DFT results

At the ωB97M-V//ωB97X-D3(BJ) level, the gas-phase ligand exchange SiH2Cl2 + Al(N(CH3)2)3 → SiH2ClN(CH3)2 + Al(N(CH3)2)2Cl (remark: not checked against measurements) shows a H(products) − H(reactants) at 298 K of -61.0 kJ/mol, a ΔG$_{rxn}$ (100 °C, 1 bar) of -68.8 kJ/mol, a ΔG$_{rxn}$ (200 °C, 1 bar) of -70.6 kJ/mol, a ΔG$_{rxn}$ (300 °C, 1 bar) of -72.4 kJ/mol and a ΔG$_{rxn}$ (400 °C, 1 bar) of -74.1 kJ/mol.